DFT results

Formula; Case; Theory; Remark; ΔE_des [eV]
hydrogen-terminated 4H-SiC (0001) with bilayer-height steps; reaction H* → H(g) (desorption of a radical) at a surface C atom at a step's edge, lateral cell area of 2.62 nm²; HSE06-D3(BJ)//r²SCAN+rVV10; not checked against measurements; 4.49